Simulation summary

MnZn3S4 in P3m1, #156 by PBEsol+DMFT at 600 K => magnetic-ion contribution to the states at the poorer edge of that gap 0.00 %
TaFeBa4O8 in Cmmm, #65, double counting: following, bands: pbesol, kelvin: 600 by PBEsol+DMFT at 600 K => magnetic-ion contribution to the states at the poorer edge of that gap 1 %
Ca3Ru2O7 in Cmc21 by PBEsol+DMFT at 600 K => magnetic-ion contribution to the states at the poorer edge of that gap 0.00 %
α-MnO2 by PBEsol+DMFT at 600 K => magnetic-ion contribution to the states at the poorer edge of that gap 58 %
FeTi2O10P2 in P2_1/c, #14 by PBEsol+DMFT at 600 K => magnetic-ion contribution to the states at the poorer edge of that gap 1 %
La3NiAlS7 in P63 by r2SCAN+DMFT at 600 K => magnetic-ion contribution to the states at the poorer edge of that gap 28 %
TlFeO3 in Pnma by PBEsol+DMFT at 600 K => magnetic-ion contribution to the states at the poorer edge of that gap 0.00 %
VCdO3 in Pnma, #62 by r2SCAN+DMFT at 600 K => magnetic-ion contribution to the states at the poorer edge of that gap 85 %